Computed values

Task: estimate the DD-r2SCAN result for interstitial N in diamond cubic Si (space group Fd-3m) (net spin 0 μB at charge +1 and 1 μB at charge 0) (remark: such barriers missed their lab check, and real ones can be far lower).
Answer: classical activation energy for hole capture at charge 0, from the CC diagram 0.28 eV and activation barrier for capture of a hole at charge 0, Marcus model 0.16 eV

Task: estimate the HISS result for oxygen-site phosphorus in monoclinic hafnium(IV) oxide (space group P2_1/c, monoclinic) (O site surrounded by 3 Hf atoms averaging 2.08 Å away, m_tot(q = 0) = 1 μB, m_tot(q = -1) = 0 μB) (remark: one charge is never the lowest (negative U); such barriers missed their lab check, and real ones can be far lower).
Answer: classical barrier to electron trapping by the defect in charge state 0, from configuration-coordinate curves 0.68 eV and Marcus barrier for electron capture in charge state 0 0.71 eV